Crystal & Space group & experiment & Functional & Energy of formation [eV per atom] \\
\hline
LiNb$_{3}$O$_{8}$ (lithium triniobate) & P2$_{1}$/c, #14 & - & HSE06+D3 & -2.7 \\
SrFe2As2 & I4/mmm & - & hybrid DFT (HSE06) & -0.7 \\
D022 tantalum trialuminide & I4/mmm, #139 & formation enthalpy = -95.3 kJ/mol (298 K, Knudsen effusion mass spectrometry) & DFT-PBE & -0.3 \\
Cs$_{2}$PdSe$_{8}$ & I4$_{1}$/acd, #142 & - & LAK & -0.6 \\